compound  space group  case  functional  relative DMFT spectral weight of the magnetic ions at the poorer gap edge (taken as 0 for no gap or a gap set by a wide band) [%]
Ag2CuF4  Cmce  double counting: following, kelvin: 600  PBEsol+DMFT at 600 K  0.0